Crystal, Space group, System, Method, Remark, Result
monoclinic HgZn7Se8, Pm, "Sb dopant on a Se site (Sb(Se)) (site 3 of 8), 1 out of 16", DFT-LDA, doubtful, net spin moment of the cell 0.333 μB; largest spin moment on one atom 0.138 μB
tetragonal SrMg6Ge2, P4/mmm, -, BEEF-vdW, -, density of states within about 0.4 eV of the Fermi level 0.351 states/eV per atom
WCr8, I4/mmm, "(110) surface, 18.2 Å film", r2SCAN meta-GGA, -, surface energy 3.6 J/m2
PtCoNi2Ge4, Pm, -, DFT-LDA, -, density of states within about 0.4 eV of the Fermi level 0.359 states/eV per atom
Cs2SrZn2S4, C2/m, -, DFT (PBEsol), -, formation energy -1.3 eV/atom
triclinic titanium tritelluride, P-1, -, rVV10, -, lattice constant a 3.785 Å; lattice constant b 6.017 Å; lattice constant c 10.08 Å; density 6.299 g/cm³; mean distance to the nearest neighbour 2.860 Å; mean distance from Ti to its 8 nearest neighbours 2.961 Å
LaOAt, -, "neutral At vacancy (V(At)) in a sheet, 24-atom simulation cell", optPBE-vdW, doubtful, electron affinity 3.3 eV
double perovskite Sr2CeIrO6, -, -, DFT (PBEsol), -, magnetic moment 0.1 μB/atom
orthorhombic Fe5Ag3PtNi, Pmm2, -, EAM (force field), -, volume 14 Å³/atom
cubic CrFe4Ir, F-43m, "neutral interstitial O (O(i)), 24-atom simulation cell", r2SCAN meta-GGA, "doubtful: the cells may differ in a second way, such as a distortion that only some of them made, so their differences needn't come from the stated change", density of states within about 0.4 eV of the Fermi level 0.870 states/eV per atom; spin polarisation near the Fermi level -43.07 %; net spin moment of the cell 29.29 μB; largest spin moment on one atom 2.839 μB
Ni5Si, P-62m, -, SevenNet-0 (machine-learned potential), -, formation energy -0.3 eV/atom
rhombohedral Co2CuAl2, R-3m, -, r2SCAN meta-GGA, -, lattice constant a 2.673 Å; lattice constant c 30.60 Å
trigonal Mg2Al2Se3Te2, P-3m1, -, rVV10, without LO-TO splitting, highest zone-center phonon 438 cm-1
monoclinic Sr3Cu4Al2 (1 1 0) surface, C2/m, thickness t = 12.0 Å, HISS, -, theoretical band gap 0.0 eV
trigonal NaCuCdS2, P3m1, "Ag dopant on a Cd site (Ag(Cd)), 1 out of 9", DFT (PBEsol), doubtful, substitution energy 0.7 eV
tetragonal BaFeSi3 (1 0 0) surface, I4mm, thickness t = 6.4 Å, DFT (PBEsol), -, magnetic moment 0.2 μB/atom
Ni2AuIn4, -, "(10-11)-oriented slab, around 7 Å in thickness, indices relative to the ordered structure's axes, outermost In exchanged for Bi", WC, -, work function 4.1 eV
monoclinic Sn3PtS8, P2/m, "nanosheet, 2 layers thick", HSE06+D3, -, ionization potential 7.1 eV
tetragonal zinc aluminum telluride, P-42m, "Ni dopant on an Al site (Ni(Al)), 1 out of 8", HSE06 hybrid DFT, -, net spin moment of the cell 3 μB; largest spin moment on one atom 1.404 μB
Ti5P3, P63/mcm, "neutral H interstitial, 32-atom cell", r2SCAN meta-GGA, -, density of states within about 0.4 eV of the Fermi level 0.790 states/eV per atom
Zr2ZnAl, Amm2, -, r2SCAN meta-GGA, -, lattice constant a 4.170 Å; lattice constant b 3.397 Å; lattice constant c 10.91 Å; density 5.906 g/cm³; mean distance to the nearest neighbour 2.721 Å; shortest distance between two atoms 2.565 Å
monoclinic PdNb2Se6, C2/m, -, HSE06+D3(BJ), -, density of states within about 0.4 eV of the Fermi level 0.127 states/eV per atom
SrAl2TiO6, C2/c, "(001) surface, 8.3 Å film", AM05, -, ionization potential 5.7 eV
cubic Mn23C6, Fm-3m, "Re dopant on a Mn site (Re(Mn)) (12-fold site), 1 out of 23", r2SCAN meta-GGA, doubtful, lattice constant a 10.49 Å; mean distance from the doped site to its 12 nearest neighbours 2.512 Å; change in volume per atom -0.536 %
monoclinic Nb5Sn, C2/m, -, r2SCAN+SOC, -, density of states within about 0.4 eV of the Fermi level 0.804 states/eV per atom
monoclinic titanium orthosilicate (0 1 0) surface, P21/c, thickness t = 8.8 Å, DFT (PBEsol), -, ionization potential 7.7 eV
cubic CrCu7, Fm-3m, "Fe dopant on a Cr site (Fe(Cr)), 1 out of 4", r2SCAN meta-GGA, -, substitution energy 0.3 eV
orthorhombic KAgO2, Pmmm, "neutral K vacancy (V(K)), 32-atom simulation cell", r2SCAN meta-GGA, -, theoretical widest gap near the Fermi level 0.940 eV; theoretical gap between filled and empty levels 0.000 eV
Ti3Ta3C4Si2, P-3m1, "neutral Ti-on-Ta antisite (3-fold site), 48-atom cell", HSE06 hybrid DFT, -, density of states within about 0.4 eV of the Fermi level 0.266 states/eV per atom
trigonal YSiTe3, P-31m, "nanosheet, 2 layers thick", HSE06+D3, -, theoretical band gap 1.6 eV
InAl2AsSb2, Imm2, "(100) surface, 10.8 Å film", HISS+SOC, -, theoretical smallest direct gap 1.726 eV
teepleite (Na2H4BO4Cl), -, "Se dopant on a Cl site (Se(Cl)), 1 out of 4", N12, -, theoretical widest gap near the Fermi level 4.366 eV; theoretical gap between filled and empty levels 0.000 eV